We ran PBE on AuGaTe2 (R3m) (on the lattice of AuInTe2) and found that its average nearest-neighbour interatomic distance is 2.730 Å and its mean Ga-site bond distance (CN = 4) is 2.814 Å.
When FePt2Ni4 (R-3m) (-2.4% biaxial strain in the (0001) plane, other dimensions held) is calculated with PBE, the average nearest-neighbour interatomic distance is 2.509 Å, the shortest Pt nearest-neighbour distance is 2.590 Å and the largest Pt–ligand distance in the first coordination shell is 2.668 Å.
When titanium(III) nitride (TiN) (Fm-3m) (using the HfN cell parameters) is calculated with PBE, the average nearest-neighbour interatomic distance is 2.271 Å and the mean Ti-site bond distance (CN = 6) is 2.271 Å.
When N6SnZr5 (C2/m) (using the Ti5SnN6 cell parameters) is calculated with PBEsol, the average nearest-neighbour interatomic distance is 2.107 Å and the mean Zr-site bond distance (CN = 6) is 2.158 Å.
We ran PBE on O5SnW (I4mm) (using the VWO5 cell parameters) and found that its average nearest-neighbour interatomic distance is 1.813 Å and its mean Sn-site bond distance (CN = 5) is 1.909 Å.
When ordered TaGa0.5Al0.5 (Pmmm) (-2.25% equibiaxial strain in (001), other strain components zero) is calculated with PBEsol, the average nearest-neighbour interatomic distance is 2.746 Å, the shortest Al nearest-neighbour distance is 2.746 Å and the largest Al–ligand distance in the first coordination shell is 2.813 Å.
When GePdW (P-62m) (using the TiPdGe cell parameters) is calculated with PBE, the average nearest-neighbour interatomic distance is 2.572 Å and the mean W-site bond distance (CN = 11) is 2.868 Å.
When TaWS4 (P-6m2) (+1.6% uniaxial strain along [11-20], other dimensions held) is calculated with PBE+D3(BJ), the average nearest-neighbour interatomic distance is 2.436 Å, the shortest W nearest-neighbour distance is 2.421 Å and the largest W–ligand distance in the first coordination shell is 2.432 Å.